Computed values

W(CH3)6 on the Si-terminated tetragonal WSi2(112) surface at an initial Cl coverage of 6.4 atoms/nm², slab cell with a surface area of 1.24 nm²
functional: r2SCAN+rVV10//rev-vdW-DF2
remark: the same calculation in rev-vdW-DF2 missed its lab check on clean surfaces; the surface itself rearranges; an adsorbed state may be short-lived; only a state on top of the layer, and a chemisorbed one may have been missed; the layer has a lower arrangement that the search missed; may include a further rebuilding of the surface
adsorption energy (negative if bound): -0.47 eV

bare hexagonal La2O3(0001), C atom (in C3H9Si; bonded to 3 H and Si; one of 3 alike) of reacted SiMe3Cl (split into C3H9Si (on O) and Cl (on La)), coverage 0.83 per nm²
functional: r2SCAN ΔSCF on r2SCAN+rVV10 geometries
remark: its lab check passed, but had no case like this; other products may be lower; a little less sure, as it converged slowly
core-level C 1s binding energy (from the vacuum level of the adsorbate-free surface, calibrated to one measured line): 288.98 eV

AlF3 (amorphous), top Al atom (originally bonded to 5 F) carrying 2 CO, 1.39 nm² slab cell
functional: r2SCAN+rVV10
remark: a state may be metastable; one site of one small amorphous model
Bader charge of the Al atom: 2.63 e
total Bader charge of the ligands: 0.06 e
outward displacement of the Al atom: -0.13 Å
length of the Al atom's shortest bond to the surface: 1.75 Å
number of the Al atom's remaining bonds to the surface: 4

Ir(Me-amd)(CO)2 adsorbed on Ir(111) precovered with 15.5 Zn per nm², 1.61 nm² cell, Me-amd: N,N'-dimethylacetamidinate
functional: rev-vdW-DF2
shortest bond from adsorbate Ir to surface Zn: 2.64 Å
shortest bond from adsorbate N to surface Zn: 2.23 Å
longest Ir-N bond length within the adsorbate: 2.19 Å
longest C-N bond length within the adsorbate: 1.47 Å
C-C bond length within the adsorbate: 1.49 Å
longest Ir-C bond length within the adsorbate: 1.89 Å

hydroxyl-terminated α-Al2O3(0001) (15.3 μ-OH/nm²), band of the Al-O stretch of OH bonded to two Al and Ru (2 modes per cell) at the reacting site after the step O-H* + Ru(EtCp)2 → O-Ru(EtCp)* + EtCpH, 1.4 nm² per periodic cell
functional: r2SCAN+rVV10
remark: the product may have lower forms; less sure, as it couples to atoms that were held
share of the named motion in the band: 65 %

InAlP2 (P-4m2) with Zn on 3.12% of the Al sites (3.4×10²⁰ cm⁻³), ordered alloy, periodic array of neutral dopants, at the undoped r2SCAN lattice, no spin-orbit coupling
functional: r²SCAN
remark: the same calculation in HSE06 missed its lab check
optical effective mass (undoped host with as many holes in rigid bands): 0.589 m_e
unscreened plasma energy (undoped host with as many holes in rigid bands): 0.893 eV

amorphous 1:4:1 indium-gallium-zinc oxide, Ga atom (bonded to 4 O; 3.98 Å from the defect) at interstitial H (charge +1; as a hydroxyl; nearest metals Zn at 2.4 Å, Ga at 2.6 Å, In at 2.7 Å, Ga at 2.9 Å and Ga at 3.3 Å)
functional: r²SCAN
remark: such values missed their lab check; a learned potential made the glass
quadrupole coupling C_Q of ⁷¹Ga: -12.5 MHz
field-gradient asymmetry η: 0.38

amorphous Ga-Zn oxide (Ga:Zn = 1:5), Zn atom (bonded to 4 O; 3.69 Å from the defect) at interstitial H (charge -1; as a hydroxyl; nearest metals Ga at 2.4 Å, Zn at 2.4 Å, Zn at 2.8 Å, Zn at 3.0 Å and Zn at 3.1 Å)
functional: LAK on r2SCAN geometries
remark: such values missed their lab check; a learned potential made the glass; metals trap two of the electrons, and in HSE06 such forms are almost never as stable as charge +1; includes a lasting rearrangement of the glass
quadrupole coupling C_Q of ⁶⁷Zn: 8.8 MHz

wurtzite gallium nitride (space group #186), pair made of a substitutional Mn impurity at the Ga site and a substitutional S impurity at the N site (MnGa–SN), charge 0, Cs symmetry, local vibrational mode: the 2nd highest of 3, in a phonon gap
functional: r²SCAN
remark: its lab check passed, but had no case like this
harmonic wavenumber: 411 cm-1
harmonic wavenumber (³⁴S in place of ³²S at the defect's S): 402 cm-1

non-crystalline Ga-Zn oxide of metal composition Ga:Zn = 1:1, O atom (bonded to 1 Ga and 2 Zn at 1.85 to 1.92 Å), no defects, quench #6
functional: r2SCAN with semicore states
remark: such values missed their lab check; a learned potential made the glass
quadrupole coupling C_Q of ¹⁷O: 5.25 MHz

hydroxylated α-cristobalite SiO2(101) with 4.9 single silanols per nm², reaction O-SiHMe2* + O3 → O-SiHMe(OOOMe)* (oxidant's insertion; following O-H* + SiH2Me2 → O-SiHMe2* + H2; the grafted Si is bonded to one O of the surface), in-plane supercell area 1.63 nm²
functional: rev-vdW-DF2//r2SCAN+rVV10
remark: not checked against measurements
adsorption energy before reaction (negative if bound): -0.30 eV
reaction energy (from the separated reactants to the product, at the best site found): -2.89 eV

InGaZnO4 in a low-density amorphous state at 4.75 g/cm³, O atom (neighbours Ga at 1.85 Å (which has 4 O), In at 2.11 Å (5 O), In at 2.12 Å (6 O)), pristine structure from quench run 8, 1 eV line broadening, absolute energy scale set by the measured peak of ZnO
functional: r2SCAN with a full core hole
remark: such values missed their lab check; a learned potential made the glass
onset of the O K-edge absorption (where the cross-section reaches 0.25 Mb): 531.73 eV
centroid of the O K-edge absorption (over 528 to 548 eV): 538.47 eV
peak energy of the O K-edge absorption (1st of 3 peaks): 533.6 eV
peak energy of the O K-edge absorption (2nd of 3 peaks): 536.1 eV
peak energy of the O K-edge absorption (3rd of 3 peaks): 542.0 eV

La:ZrO2 in the antipolar Pbca phase, 6.25 cation% La, with compensating V_O on 1.56% of O sites, εxx = εyy = -2% referred to the polar phase's (001) plane, this phase's own lowest-energy orientation, one SQS realization, Zr30La2O63
functional: LDA
remark: not checked against measurements
energy relative to the polar Pca21 film: -34.7 meV per formula unit

the reaction Ni(CH2CHCH2)(Cp)* → Ni(CH2CHCH2)* + (Cp)* on Ni-terminated δ-Ni2Si(100) (axes b < a < c) precovered with 13.4 Si per nm², 1.05 nm² cell
functional: RPBE//rev-vdW-DF2
remark: DFT didn't follow the whole path
energy of the transition state relative to the gas-phase reactant: -0.42 eV

the reaction Si3H8* → SiH3SiHSiH3* + H* on Si-terminated CoSi2(111) precovered with 4.0 (Cp) per nm², 1.49 nm² cell
functional: optB88-vdW//rev-vdW-DF2
remark: the same calculation in rev-vdW-DF2 missed its lab check on clean surfaces' barriers; the layer has a lower arrangement that the search missed; the barrier may be too high, as the path starts above the reactants' lowest state
activation barrier from the adsorbed reactant: 1.45 eV
energy of the transition state relative to the gas-phase reactant: 0.72 eV

aqueous-phase hydrolysis of the Ge-Si linkage by H3O⁺ in the GeH3-SiH3 cluster representing SiGe, 1 M etchant, +3 explicit H2O, direct reaction, no adduct formed
functional: ωB97M-V/C-PCM//B3LYP-D4
remark: this method missed its lab check; the change with temperature is unreliable; ωB97M-V's barriers for Ge and SiGe are far above those from measured etch rates
log10 of the Eyring rate per bond in s⁻¹ (80 °C, 1 mol/L of etchant): -19.3
log10 of the Eyring rate per bond in s⁻¹ (160 °C, 1 mol/L of etchant): -14.8

4H-SiC (space group P63mc), Ga on Si's site next to vanadium (V, which isn't a vacancy) on Si's site, on the hexagonal site of Si and the quasi-cubic site of Si, net spin 0 μB at charge 0 and 1 μB at charge -1
functional: HISS
remark: such barriers missed their lab check, and real ones can be far lower
classical capture barrier from the configuration-coordinate curves (electron capture at charge 0): 1.98 eV
Marcus capture barrier (electron capture at charge 0): 1.99 eV
classical capture barrier from the configuration-coordinate curves (hole capture at charge -1): 0.89 eV
Marcus capture barrier (hole capture at charge -1): 0.77 eV

monoclinic zirconia, pair made of a substitutional Ga impurity at the Zr site and a substitutional Sc impurity at the Zr site (GaZr–ScZr), charge -1, spin 1/2, about C1 symmetry, nucleus: Sc with 7 O at 2.06 to 2.29 Å, part of the defect, 2.29 Å from the atom with the most spin
functional: DD-PBE0 on HSE06 geometries
remark: transition-metal guests' couplings missed their lab check; this charge is never the stable one
isotropic ⁴⁵Sc hyperfine coupling a: -10.4 MHz
axial ⁴⁵Sc hyperfine coupling b (A∥ = a + 2b): 0.36 MHz

Al,Ti-codoped polar orthorhombic (Pca2_1) Hf0.5Zr0.5O2 with Al on 6.25% and Ti on 3.12% of the cation sites and compensating vacancies on 1.56% of the O sites, stress-free, single Zr15Hf14Al2TiO63 special quasirandom structure, collective polarization reversal through the Pbcm intermediate with oxygen crossing the cation planes
functional: HSE06 on r2SCAN+rVV10 geometries
calculated band gap (at the transition state): 4.7 eV

amorphous In-Ga-Zn oxide (In:Ga:Zn = 1:3:6), O atom (neighbours Ga at 1.86 Å (which has 4 O), Ga at 1.88 Å (4 O), Zn at 1.90 Å (4 O)), defect-free, quenched sample 5, 1 eV broadening, energy scale calibrated to ZnO's measured peak
functional: r2SCAN with half a core hole
remark: such values missed their lab check; a learned potential made the glass
onset of the O K-edge absorption (where the cross-section reaches 0.25 Mb): 532.77 eV
centroid of the O K-edge absorption (over 528 to 548 eV): 539.08 eV
peak energy of the O K-edge absorption (1st of 2 peaks): 536.8 eV
peak energy of the O K-edge absorption (2nd of 2 peaks): 546.3 eV

reaction Mo((CH3)3CN)2Cl* + Al(CH3)3Cl* → Mo((CH3)3CN)2(CH3)Cl* + Al(CH3)2Cl* on Mo(110)
functional: harmonic transition-state theory on RPBE//rev-vdW-DF2
remark: a pose with a barely broken bond is lower; the path may rise further; a lower minimum lies just before the saddle; only an estimate, as no saddle converged; further bonds break past the saddle
log10 of the forward rate constant in s⁻¹ (200 °C, per site at unit coverages): -0.5
log10 of the forward rate constant in s⁻¹ (300 °C, per site at unit coverages): 1.4
log10 of the forward rate constant in s⁻¹ (400 °C, per site at unit coverages): 2.7

AlSb (space group F-43m), Ti on Al's site, charge -1, 2 unpaired electrons, no free-carrier scattering, 1e20 defects/cm³
functional: r2SCAN + T-matrix and Boltzmann transport
remark: this method missed its lab check on dopants that give free carriers; the defect's scattering is probably a little low; leaves out scattering by the defect's spin or reorientation
mean phonon-defect scattering rate from the force-constant change alone (0.5 THz): 0.082 ns⁻¹
mean phonon-defect scattering rate from the force-constant change alone (1 THz): 1.9 ns⁻¹
mean phonon-defect scattering rate from the force-constant change alone (1.5 THz): 29 ns⁻¹
mean phonon-defect scattering rate from the force-constant change alone (2 THz): 64 ns⁻¹
mean phonon-defect scattering rate from the force-constant change alone (3 THz): 34 ns⁻¹

reaction Ni(iPr-amd)2* → Ni(CH3CH(CH3)NC(CH2)NCH(CH3)CH3)(iPr-amd)* + H* on Ni/Si-terminated NiSi(111) precovered with 1.3 N(CH3)2 per nm², 1.54 nm² cell, iPr-amd: N,N'-diisopropylacetamidinate
functional: harmonic transition-state theory on RPBE//rev-vdW-DF2
remark: may be too fast, as any rise to the separated fragments isn't counted
log10 of the reaction probability per collision from the gas (300 °C, if the layer doesn't block it): -32.7

Ru(tmm)(CO)3 adsorbed on Al-terminated RuAl(100) precovered with 5.0 C2H5 per nm², 1.61 nm² cell, tmm: trimethylenemethane
functional: optB88-vdW//rev-vdW-DF2
remark: the same calculation in rev-vdW-DF2 missed its lab check on clean surfaces; it binds differently on the clean surface
change in adsorption energy from the clean surface (positive if weaker): 1.18 eV

cubic copper (space group #225), cleavage fracture on a (100) plane decorated with Zr_Cu substitutional defects, zirconium sheet concentration 3.92/nm², equivalent to 1 in every 4 primitive planar cells, neutral supercell, split at an interlayer distance of 1.79 Å
functional: PBEsol on rescaled r2SCAN geometries
remark: not checked against measurements
change in the rigid work of separation per Zr atom (from the pure crystal's): 0.03 eV
peak traction (in rigid separation, estimated at r2SCAN's peak opening): 23.9 GPa
relative change in the peak traction (from the pure crystal's, estimated at r2SCAN's peak opening): -4.2 %

otherwise clean Si(001)-2×1 with a top layer of Ge, reaction CH2CH(CH3)2* → H* + CH2C(CH3)2(g) (β-hydride elimination; the group's β H atom goes to a surface Ge atom that is two bonds from its site) at the two atoms of one dimer (Ge-CH2CH(CH3)2 and Ge-H), A_cell = 2.36 nm²
functional: r2SCAN+rVV10
remark: not checked against measurements; a state with two lone dangling bonds may have a lower, spin-polarized form
reaction energy (to the separated products): 1.78 eV
reaction energy (to the adsorbed products, before desorption): 0.79 eV
desorption energy of the gaseous product: 0.99 eV

H-terminated Ge(001)-(2×1) except at the reaction site, reaction PCl3(g) → PCl2* + Cl* (dissociative adsorption) at the two atoms of one dimer (bare Ge and bare Ge), in-plane supercell area 2.56 nm²
functional: transition-state theory on HSE06-D3(BJ)//r2SCAN+rVV10 with a ωB97M-V cluster correction
remark: r2SCAN+rVV10 missed its lab check on barriers; a higher saddle may lie on the way
log10 of the rate of crossing the barrier in s⁻¹ (from the gas at 1 Torr, per free site, 300 °C): 0.8
log10 of the rate of crossing the barrier in s⁻¹ (from the gas at 1 Torr, per free site, 400 °C): 0.8
log10 of the rate of crossing the barrier in s⁻¹ (from the gas at 1 Torr, per free site, 500 °C): 0.9
log10 of the rate constant of crossing the barrier in s⁻¹ (from the adsorbed state, 300 °C): 5.4
log10 of the rate constant of crossing the barrier in s⁻¹ (from the adsorbed state, 400 °C): 6.5
log10 of the rate constant of crossing the barrier in s⁻¹ (from the adsorbed state, 500 °C): 7.3

clean (100) surface of TiN, reaction ZrCp(NMe2)3 → Zr(C5H5)(NMe2)2* + NMe2* (dissociative adsorption), in-plane supercell area 1.16 nm²
functional: r2SCAN+rVV10
remark: a structure isn't fully relaxed; crowded by its periodic images; its electronic state is in doubt
zero-point correction to the activation barrier (from the adsorbed state): -0.03 eV
zero-point correction to the transition-state energy (relative to the separated reactants): 0.01 eV

non-crystalline Ga-Zn oxide of metal composition Ga:Zn = 1:2, O atom (bonded to 2 Ga and 1 Zn at 1.85 to 2.02 Å), no defects, quench #5
functional: r2SCAN with semicore states
remark: such values missed their lab check; a learned potential made the glass
quadrupole coupling C_Q of ¹⁷O: -4.15 MHz

HfO2/SiO2/Si(110), O atom (bonded to 2 Si at 1.60 Å with an angle of 153°; 2.3 Å from the defect's centre; 1.9 Å into the amorphous SiO2 from the SiO2/HfO2 interface nearest the channel's lower face) at interstitial H (charge -1; 0.6 Å into the amorphous SiO2 from the SiO2/HfO2 interface nearest the channel's lower face) in a stack
functional: HSE
remark: one small model of the interface
intrinsic-atomic-orbital (IAO) charge of O (ground state): -0.92 e

TiO2 (space group P42/mnm), (111) surface, rutile-type structure, 15.3 Å slab, relaxed in the 1×1 cell, a corrugated cut whose sides interlock by 0.24 Å, with O outermost on both sides
functional: r²SCAN
remark: may depend on the slab's thickness; the clean faces are a reconstruction, which may need heat to form; may be a surface state
depth of the highest filled level below the vacuum level (the lower of its 2 distinct values): 6.90 eV
depth of the highest filled level below the vacuum level (the higher of its 2 distinct values): 9.38 eV

SiH2Cl2* → SiHCl2* + H* on I-precovered, Si-terminated TaSi2(10-12) (6.5 I/nm²), slab cell with a surface area of 1.53 nm²
functional: rev-vdW-DF2
remark: this method missed its lab check on clean surfaces' barriers; the surface itself rearranges; the layer rearranges into a higher form than its reference, and a lower one may exist; an adsorbed state may be short-lived; the barrier may be too high, as the path starts above the reactants' lowest state; the search may have missed a lower arrangement of the layer
reverse activation barrier from the separately adsorbed products: 1.93 eV